Computed values

[r2SCAN+rVV10] Al1 F5 Mn1 in Immm, +0.8% isotropic strain within the (100) plane: magnetic moment = 0.71 Bohr magnetons per atom
[QSGW] tetragonal SiS2 in I-42d: computed band gap = 5.04 eV